hydroxylated (101) face of α-cristobalite SiO2 with 4.9 OH nm⁻² present as single silanols, band of the wag of NH2 bonded to Hf (one mode per cell) at the reacting site after the step O-HfBr3* + NH3 → O-HfBr2(NH2)* + HBr (earlier: HfBr4 binds at O-H and loses Br as HBr), supercell cross-section 1.6 nm²
functional: HSE06-D3(BJ)
remark: such values missed their lab check in r2SCAN+rVV10; the product may have lower forms; less sure, as it couples to atoms that were held
harmonic frequency: 523 cm⁻¹